Computed values

Ta3C2S2 (P-3m1) | r2SCAN meta-GGA | net magnetic moment μ: 0.00 μB per atom
AcRu2Ge2 (#62) | r2SCAN meta-GGA | lowest antisite pair formation energy: 1.43 eV